{"formula": "Li5Be2Mo8Si14N32", "sg": "P-3m1", "xc": "r²SCAN+rVV10", "average volume per atom [Å³/atom]": 9.7}